{"compound": "rock-salt SrS", "space_group": "Fm-3m", "method": "GGA-PBE", "static εr": 11.9, "expt.": "static permittivity 9.4"}
{"compound": "cubic TiNiSi", "space_group": "F-43m", "method": "GGA-PBEsol", "remark": "doubtful", "static εr": 27.5}
{"compound": "rhombohedral Mg3ZnSnSiO8", "space_group": "R3m", "method": "r²SCAN", "static εr": 10.6}
{"compound": "rhombohedral LiInO2", "space_group": "R-3m", "method": "GGA-PBEsol", "static εr": 27.4}
{"compound": "CdSnO3", "space_group": "C2/m", "method": "GGA-PBE", "remark": "doubtful", "static εr": 12.9}
{"compound": "MgZnGe2O6", "space_group": "R3", "method": "GGA-PBE", "static εr": 14.2}
{"compound": "Na2LaLuO4", "space_group": "I-4m2", "method": "GGA-PBE", "static εr": 29.8}
{"compound": "Na3LiBr4", "space_group": "P-43m", "method": "GGA-PBE", "static εr": 4.3}
{"compound": "orthorhombic Zr2TiSnN4Cl4", "space_group": "Fmm2", "method": "PBE+D3(BJ)", "static εr": 28.7}
{"compound": "monoclinic ordered BaI1.75Cl0.25", "space_group": "Pm", "method": "r²SCAN", "static εr": 10.8}
{"compound": "cubic Ga3BP4", "space_group": "P-43m", "method": "GGA-PBE", "static εr": 12.8}
{"compound": "Li4AlGa3C4", "space_group": "P-43m", "method": "GGA-PBEsol", "remark": "doubtful", "static εr": 14.3}
{"compound": "tetragonal Nb2AsPO10", "space_group": "P-4m2", "method": "GGA-PBE", "static εr": 13.3}
{"compound": "rhombohedral Lu2AlGaO6", "space_group": "R3", "method": "GGA-PBEsol", "static εr": 14.8}
{"compound": "CsAg2I3", "space_group": "Cmcm", "method": "GGA-PBEsol", "static εr": 8.1}
{"compound": "rhombohedral Mg2SiGeO6", "space_group": "R3", "method": "LDA", "static εr": 9.6}